According to RPBE, the Sn–C complex (Sn_Ge–C_Ge) in germanium-I (at the measured lattice, charge 0, C3v symmetry, local vibrational mode: the 2nd highest of 2) has a harmonic vibrational frequency (64-site supercell, single k-point) of 491 1/cm.

At the HSE06 hybrid DFT level, the vacancy–C complex (V_N–C_B) in h-boron nitride (charge state -1, total spin S = 1/2, near-C1 symmetry, experimental lattice constants) (remark: this charge is never the stable one) shows a total boron spin population of 0.18 electrons, a total carbon spin population of 0.63 electrons and a total nitrogen spin population of 0.19 electrons.